{"formula": "tetragonal ordered Cu3Ta0.5Nb0.5Te4", "sg": "P-4m2, #115", "xc": "DFT (r2SCAN)", "electronic permittivity by r2SCAN": 8.71}